Computed values

Within r2SCAN+rVV10//rev-vdW-DF2, SiHI$_{2}$* on Ni/Si-terminated NiSi(111) bearing 1.9 pre-adsorbed 1-dimethylamino-2-propoxide (dmap) ligands per nm² (1.54 nm² cell, dmap: 1-dimethylamino-2-propoxide) (remark: the same calculation in rev-vdW-DF2 missed its lab check on clean surfaces; an adsorbed state may be short-lived; the layer has a lower arrangement that the search missed; the clean surface's cell may differ in width) is found to have a weakening of adsorption relative to the clean surface (positive if weaker) of -0.10 eV. Within rev-vdW-DF2, CH$_{2}$ on CH$_{2}$CHCH$_{2}$-precovered Ir(111) (2.9 CH$_{2}$CHCH$_{2}$/nm²) (1.03 nm² cell) (remark: this method missed its lab check on clean surfaces; an adsorbed state may be short-lived) is found to have a weakening of adsorption relative to the clean surface (positive if weaker) of 0.04 eV. Ru(Me-amd)2(CO)2 adsorbed on Ru(10-15) precovered with 5.9 Si per nm² (1.69 nm² cell, Me-amd: N,N'-dimethylacetamidinate) was studied in rev-vdW-DF2 (remark: this method missed its lab check on clean surfaces; an adsorbed state may be short-lived; the clean surface was searched harder than the layer; it binds differently on the clean surface), where its weakening of adsorption relative to the clean surface (positive if weaker) equals 3.01 eV. Within rev-vdW-DF2, Mo(CH2CHCH2)Cp(CO)2 adsorbed on Mo(110) precovered with 9.1 NH per nm² (1.75 nm² cell) (remark: this method missed its lab check on clean surfaces; it may split as it lands; the layer has a lower arrangement that the search missed) is found to have a weakening of adsorption relative to the clean surface (positive if weaker) of 2.14 eV. the Rh–cyclo[C(CH$_{2}$)CHCHCHCH] fragment on the Rh(211) surface carrying 5.6 preadsorbed O atoms per nm² (1.07 nm² cell) was studied in optB88-vdW//rev-vdW-DF2 (remark: the same calculation in rev-vdW-DF2 missed its lab check on clean surfaces; an adsorbate's ring lies on the surface, and has nearly left its metal; the search may have missed a lower arrangement of the layer; it binds differently on the clean surface), where its weakening of adsorption relative to the clean surface (positive if weaker) equals 0.60 eV. SiHCl$_{3}$ on Si-precovered (8.9 nm⁻²), Si-terminated Mo$_{3}$Si(110) (1.35 nm² cell) was studied in r2SCAN+rVV10//rev-vdW-DF2 (remark: the same calculation in rev-vdW-DF2 missed its lab check on clean surfaces; it binds differently on the clean surface), where its weakening of adsorption relative to the clean surface (positive if weaker) equals 0.04 eV. Within r2SCAN+rVV10//rev-vdW-DF2, Co(acac)3 adsorbed on Si-terminated CoSi2(111) precovered with 2.0 N(CH3)2 per nm² (1.49 nm² cell, acac: acetylacetonate) (remark: the same calculation in rev-vdW-DF2 missed its lab check on clean surfaces; it binds differently on the clean surface) is found to have a weakening of adsorption relative to the clean surface (positive if weaker) of 0.23 eV. Within rev-vdW-DF2, atomic H adsorbed on Co/Si-terminated CoSi(100) precovered with 10.2 H per nm² (1.56 nm² cell) (remark: this method missed its lab check on clean surfaces; the clean surface's cell may differ in width) is found to have a weakening of adsorption relative to the clean surface (positive if weaker) of 0.23 eV.